Simulation summary

crystal	case	method	remark	share of the conduction band minimum on layer 5 from the bottom [%]	share of the conduction band minimum on layer 6 from the bottom [%]
WS<sub>2</sub>, 6 layers, stacking sequence AbA/BcB/CaC/AbA/BcB/AbA	stacking written from the bottom layer up, anion sites capitalized	HSE06 on r2SCAN+rVV10 geometries	not checked against measurements	0.00	0.00